compound	symmetry	case	functional	result	measured
V3Co2	C2/c	-	DFT-PBEsol	electronic DOS in a window of about ±0.2 eV centered on the Fermi energy 1.276 states/eV per atom	-
hcp Ni	-	+0.75% shear strain between [0001] and [1-100]	rev-vdW-DF2	electronic DOS in a window of about ±0.2 eV centered on the Fermi energy 2.051 states/eV per atom; avg. Fermi velocity v_F 2.069 10⁵ m/s; spin polarisation of the electronic states near the Fermi level -83.29 %; maximum site-projected spin moment 0.618 μB; E_strained − E_unstrained 0.114 meV/atom; tangential stress 0.439 GPa	unstrained Ni (fcc, Fm-3m): ordered moment = 0.6 μB (for Ni, 0 K, neutron diffraction)
Co-Ni-Al compound CoNiAl2	Pmma, orthorhombic	-1% biaxial strain in the (010) plane	DFT-PBEsol	electronic DOS in a window of about ±0.2 eV centered on the Fermi energy 0.610 states/eV per atom; E_strained − E_unstrained 1.585 meV/atom; mean in-plane normal stress in the tension-positive convention -2.007 GPa	-
Mn-Co-Pt compound Mn4Co3Pt	P4/mmm, tetragonal	-	DFT (LDA)	electronic DOS in a window of about ±0.2 eV centered on the Fermi energy 1.011 states/eV per atom; spin polarisation of the electronic states near the Fermi level 41.01 %; Voigt–Reuss–Hill shear modulus 85.23 GPa; modulus of elasticity (Hill average) 225.5 GPa; elastic tensor component C11 281.0 GPa; elastic tensor component C12 128.3 GPa	-